wurtzite beryllium selenide / DD-r2SCANH / theoretical band gap: 4.63 eV [experiment: BeSe (F-43m): band gap 4.2 eV]
BAl3P3As (Pm) / LDA (VWN) / theoretical band gap: 0.65 eV
orthorhombic ZrHf2O (Cmmm) / vdW-DF2 / volume: 18.4 Å³ per atom
chalcopyrite Ga0.5Al0.5N / DD-RSH-CAM / theoretical band gap: 4.79 eV
orthorhombic SiC (silicon carbide) (Pnnm) / DFT-r2SCAN / lattice constant a: 5.093 Å / lattice constant b: 5.549 Å / lattice constant c: 3.072 Å / density: 3.068 g/cm³ / mean distance to the nearest neighbour: 1.754 Å / shortest distance from C to its first shell of neighbours: 1.610 Å [experiment: SiC (phase not stated, 6-layer polytype): density 3.22 g/cm³ (ceramic, hot-pressed armor grade SiC-N, mixed 6H, 15R, 3C polytypes)]
tetragonal Be2CdHgSe4 (I-4) / DFT-PBEsol / elastic Debye temperature: 257.7 K
tetragonal TaNbAu (P4/nmm) / DFT-r2SCAN / resistivity at 300 K: 22.9 μΩ cm
cubic TiV2Cu (F-43m) / MS1 / theoretical band gap: 0.00 eV
monoclinic AlBN2 (Cm), biaxially strained by +0.5% in the (100) plane / rev-vdW-DF2 / energy relative to the unstrained cell: 0.743 meV/atom / mean in-plane stress, positive in tension: 2.722 GPa
ZrTeHI (R3m) / BEEF-vdW / volume: 24.6 Å³ per atom
orthorhombic Sc3Hf2AlRh6 (Immm), biaxially strained by -3.6% in the (010) plane / DFT-r2SCAN / lowest optical phonon at the zone centre (negative if imaginary): 94.26 cm⁻¹
rhombohedral Zr2PdN (R-3m), cell parameters taken from Ti2PdN / DFT (LDA) / density of states within about 0.2 eV of the Fermi level: 0.504 states/eV per atom / mean Fermi velocity: 4.455 10⁵ m/s
BaRh2As (R-3m), on the lattice of BaRh2Sb / MACE-MPA-0 (machine-learned potential) (remark: without LO-TO splitting) / top optical phonon: 139 cm⁻¹
rhombohedral La2BCl (R-3m) / DFT-r2SCAN / density: 5.171 g/cm³ / mean distance to the nearest neighbour: 2.883 Å / lattice constant a: 4.123 Å / lattice constant c: 21.21 Å / mean distance from the B site to its 6 nearest neighbours: 2.791 Å
orthorhombic TiSnO4 (Cmmm) / DD-RSH-CAM / theoretical smallest direct gap: 4.418 eV
orthorhombic CaScZn4 (Pmmm), biaxially strained by -2% in the (001) plane / DFT-HSE06 / lowest optical phonon at the zone centre (negative if imaginary): 92.18 cm⁻¹
cubic Zr6PtCu (Pm-3) / DFT (LDA) / theoretical band gap: 0.00 eV
tetragonal Rb2TeO4 (rubidium tellurate) (I4/mmm) / DFT-PBEsol (remark: without LO-TO splitting) / top optical phonon: 708 cm⁻¹
full-Heusler Co2MnGa / DFT-r2SCAN / volume: 11.4 Å³ per atom
trigonal KSnAs (P3m1) / DFT-HSE06 / bulk modulus: 27 GPa
Hf3Al2B4 (R32), +1.6% uniaxial strain along [1-100] / PET-OMAD-S (machine-learned potential) (remark: without LO-TO splitting) / top optical phonon: 725 cm⁻¹
TaPt2 (Cmcm), +1.5% uniaxial strain along [100], other dimensions held / optB88-vdW / theoretical band gap: 0.00 eV
monoclinic NbOCl2Br (C2/m) / HSE06+D3(BJ) / volume: 23.3 Å³ per atom
ZrMoSiGe (Pmm2) / DFT-r2SCAN / energy of formation: -0.26 eV per atom